crystal & space group & system & theory & result \\
\hline
Mg2Si & Fm-3m, No. 225 & -1% (111) biaxial strain & GGA-PBEsol & lowest Γ-point phonon frequency excluding acoustic modes (imaginary reported as negative) 264.4 cm-1 \\
MgLaCu2P2 & P-3m1, No. 164 & - & HSE & lowest Γ-point phonon frequency excluding acoustic modes (imaginary reported as negative) 105.0 cm-1 \\
InGa3P2Sb2 & Amm2 & - & r²SCAN & lowest Γ-point phonon frequency excluding acoustic modes (imaginary reported as negative) 48.98 cm-1 \\
CaIrRuSn2 & I-4m2, No. 119 & - & PET-OMAD-S (machine-learned potential) & lowest Γ-point phonon frequency excluding acoustic modes (imaginary reported as negative) 65.35 cm-1 \\
Ga3AlPAs3 & Pmm2 & +0.75% uniaxial strain along [010] & GGA-PBEsol & lowest Γ-point phonon frequency excluding acoustic modes (imaginary reported as negative) 67.05 cm-1 \\
Ag8Al & I4/mmm & -1.5% biaxial strain in the (110) plane & EAM (force field) & lowest Γ-point phonon frequency excluding acoustic modes (imaginary reported as negative) 90.99 cm-1 \\
TaPt & P4/mmm, No. 123 & - & WC & lowest Γ-point phonon frequency excluding acoustic modes (imaginary reported as negative) 118.2 cm-1 \\
HgZnTe2 & I-42d & - & GGA-PBEsol & lowest Γ-point phonon frequency excluding acoustic modes (imaginary reported as negative) 27.93 cm-1 \\
BaPtTeO6 & P312 & - & r²SCAN+D3(BJ) & lowest Γ-point phonon frequency excluding acoustic modes (imaginary reported as negative) 92.89 cm-1; average high-frequency dielectric constant 4.032; static refractive index n(0) averaged over directions 2.008; signed birefringence (n_ε − n_ω) -0.334 \\
zhangpeishanite (BaFCl) & - & [001]–[110] shear strain: +3.6% & PET-MAD-S 1.6 (machine-learned potential) & lowest Γ-point phonon frequency excluding acoustic modes (imaginary reported as negative) 80.45 cm-1 \\
La2Ir & P-3m1, No. 164 & - & r²SCAN & lowest Γ-point phonon frequency excluding acoustic modes (imaginary reported as negative) 74.85 cm-1; phonon contribution to the basal-plane electrical resistivity at 300 K 32.04 uOhm cm; phonon-limited resistivity along the c axis at 300 K 31.93 uOhm cm; λ_ep 0.345; electron MFP at 300 K 6.769 nm \\
ordered Si0.5Sn0.5 & P-6m2, No. 187 & 2 GPa & r²SCAN & lowest Γ-point phonon frequency excluding acoustic modes (imaginary reported as negative) 47.64 cm-1; average κ_L at 300 K 63.27 W/mK; κ_L (⊥ c, 300 K) 70.20 W/mK; phonon thermal conductivity along the c-axis at 300 K 49.40 W/mK; mean κ_lat of the monoisotopic crystal at T = 300 K 74.37 W/mK \\
InAlTe3 & P21/m & - & HSE06+D3 & lowest Γ-point phonon frequency excluding acoustic modes (imaginary reported as negative) 12.20 cm-1 \\
HfMoSi2C4 & P3m1, No. 156 & +2% (0001) biaxial strain & GGA-PBEsol & lowest Γ-point phonon frequency excluding acoustic modes (imaginary reported as negative) 43.66 cm-1 \\
Eu2FeH6 & Fm-3m, No. 225 & -1% (001) biaxial strain & N12 & lowest Γ-point phonon frequency excluding acoustic modes (imaginary reported as negative) 111.4 cm-1 \\
Ta4FeCo & I422, No. 97 & [110]–[001] shear strain: +3% & EAM (force field) & lowest Γ-point phonon frequency excluding acoustic modes (imaginary reported as negative) 71.33 cm-1 \\
MnCuGa & P6_3/mmc, No. 194 & +0.8% (11-20) biaxial strain & GGA-PBEsol & lowest Γ-point phonon frequency excluding acoustic modes (imaginary reported as negative) 66.25 cm-1 \\
TiAgCu & I4mm, No. 107 & lattice fixed to that of ZrAgCu & r²SCAN & lowest Γ-point phonon frequency excluding acoustic modes (imaginary reported as negative) 124.6 cm-1 \\
ordered Mg0.4Cd0.6S & R-3m, No. 166 & +1% (10-10) biaxial strain & r²SCAN & lowest Γ-point phonon frequency excluding acoustic modes (imaginary reported as negative) 49.69 cm-1; average high-frequency dielectric constant 6.431; static refractive index n(0) averaged over directions 2.536 \\
Ti2NbB2 & P4/mbm, No. 127 & - & PET-MAD-S 1.6 (machine-learned potential) & lowest Γ-point phonon frequency excluding acoustic modes (imaginary reported as negative) 138.6 cm-1 \\
Sr6SiO8 & Fm-3m, No. 225 & - & rigid-ion Morse (force field) & lowest Γ-point phonon frequency excluding acoustic modes (imaginary reported as negative) 80.08 cm-1 \\
Nb3Pd2 & I4/mmm & - & GGA-PBEsol & lowest Γ-point phonon frequency excluding acoustic modes (imaginary reported as negative) 81.59 cm-1 \\
ordered SnSe0.5S1.5 & R-3m, No. 166 & +2.4% (0001) biaxial strain & GGA-PBEsol & lowest Γ-point phonon frequency excluding acoustic modes (imaginary reported as negative) 52.96 cm-1 \\
RhInO4 & P2_1/c, No. 14 & - & GGA-PBEsol & lowest Γ-point phonon frequency excluding acoustic modes (imaginary reported as negative) 96.40 cm-1 \\